Calculated properties

r2SCAN+rVV10 predicts that an antipolar o-Hf$_{0.5}$Zr$_{0.5}$O$_{2}$ (001) film (Pbca, freestanding, 6 cation layers thick) (5 H$_{2}$O adsorbed on each side of the slab per 53 Å² cell, Hf and Zr on alternating planes, indexed to a 10.0 × 5.2 × 5.1 Å bulk cell) (remark: not checked against measurements) has a tensile surface stress along the 5.24 Å in-plane lattice vector (compression negative) of -1.92 N/m, a τ$_{⊥}$ (surface stress normal to the 5.24 Å cell edge, tension positive) of -0.81 N/m and a magnitude of the surface shear stress along the 5.24 Å cell edge of 0.00 N/m.
r2SCAN+rVV10 predicts that a free-standing (001) slab of tetragonal (P42/nmc) ZrO$_{2}$ with 6 cation layers (clean surfaces, relaxed under symmetry constraints at biaxial strain ε = +3%, indices of the 3.6 × 3.6 × 5.2 Å bulk cell) (remark: not checked against measurements; keeps its phase only while its symmetry is held) has a tensile surface stress along the 5.24 Å in-plane lattice vector (compression negative) of 0.56 N/m, a τ$_{⊥}$ (surface stress normal to the 5.24 Å cell edge, tension positive) of 0.56 N/m and a magnitude of the surface shear stress along the 5.24 Å cell edge of 5.95 N/m.